DFT results

Formula	Symmetry	Case	Theory	Remark	Result
Ti5TaAl2C4	P-3m1	neutral Al-on-Ti antisite (site 2 of 3), 48-atom cell	r2SCAN	-	mean radial displacement of the defect's first coordination shell (positive outward) 0.024 angstrom; largest displacement magnitude among host-lattice atoms 0.025 angstrom
tetragonal AsTe₃Y₄	#139	-	r2SCAN+SOC	doubtful: it includes the strain energy of another functional's geometry	ΔE_f -1.62 eV/atom
triclinic K₂PbSSe	#2	neutral antisite S on the Se sublattice, 30-atom host supercell	HSE06	-	theoretical largest energy gap near the Fermi level 1.750 eV; theoretical energy gap between occupied and unoccupied states 1.750 eV
alpha-zirconium nitride chloride	-	two-dimensional structure, 1 monolayer	CHGNet 0.3.0+D3(BJ) (machine-learned potential)	-	cleaving energy 0.17 J/m²
orthorhombic InSbTe₃	#62	two-dimensional structure, N = 4 layers	LDA	-	electron affinity χ 4.70 eV
monoclinic GaSn₂Zr₅	#15	-	r2SCAN	-	a 12.48 angstrom; unit cell dimension b 11.19 angstrom; lattice constant c 5.522 angstrom
monoclinic Ga₅InS₂Se₃Te	#8	-	r2SCAN+D3(BJ)	-	directional harmonic mean hole mass ⟨1/m_h*⟩⁻¹ 0.361 m₀; energy relative to the composition-weighted average of InGa₅TeSe₅ and InGa₅TeS₅ in their Cm forms 0.657 meV/atom
tetragonal ordered Sr₀.₇₅Ca₀.₂₅Ag	#123	neutral Sr vacancy (site 2 of 3), 32-atom host supercell	r2SCAN	-	mean radial displacement of the defect's first coordination shell (positive outward) -0.265 angstrom; largest displacement magnitude among host-lattice atoms 2.293 angstrom